DFT results

At the RPBE+D3 level, selenium substituting for nitrogen (site 6 of 8) in Ge3Si3N8 [Pm] (1 in 16) (remark: doubtful: it includes the strain energy of another functional's geometry) shows a substitution energy of 4.31 eV.